Computed values

aqueous ligand substitution [AsO2(OH)2]⁻ + C2H4O2 → [AsO2(C2H3O2)(OH)]⁻ + H2O, ligand, in any protonation state: acetate | ωB97M-V/C-PCM//B3LYP-D4 with no outer waters (remark: not checked against measurements, and ωB97M-V/SMD's mean absolute error on binding constants is 8.1 log units) | log_10 K (25 °C): -3.3
gas-phase dissociation GaMe2(OMe) → GaMe2 + OCH3 | PBE0-D3(BJ)//ωB97X-D3(BJ) (remark: not checked against measurements) | bond strength (BDE, 0 K): 3.86 eV
Ti-substituted NbSi2(10-12) (Si-terminated, one Si → Ti, site depth 1.9 Å) | rev-vdW-DF2 | height of Ti relative to the top atomic plane of the clean surface: -2.01 Å | off-center displacement of Ti: 0.19 Å | nearest-neighbor Ti–Si distance: 2.62 Å | nearest-neighbor Ti–Nb distance: 2.63 Å | AIM atomic charge q_Ti: 0.98 e | max. host atom displacement: 0.14 Å
InSb [F-43m], Ti on In's site at the intrinsic stacking fault on (111), charge +1 | r2SCAN (VASP) (remark: not checked against measurements; uncertain by about 0.005 eV from the potential step across the fault) | dopant segregation energy at the site closest to the fault plane, taken from the side of the polar fault with the lower dopant energy, negative values meaning segregation is favored: -0.078 eV